Computed values

Compound & Method & C-C distance in the transition state (breaking bond) [Å] & Magnitude of the transition state's imaginary frequency (rigid slab) [cm-1] & Net Bader charge on the adsorbate in the transition state [e] & Zero-point correction to the forward barrier [eV] \\
\hline
the reaction CH2CH* → CH2* + CH* on Rh(100) & rev-vdW-DF2 & 1.99 & 373 & -0.34 & -0.02 \\